First-principles data

| Formula | Space group | Functional | V/N [Å³/atom] |
|---|---|---|---|
| Ir$_{8}$Ge | I4/mmm | PET-OMat-S (machine-learned potential) | 14.6 |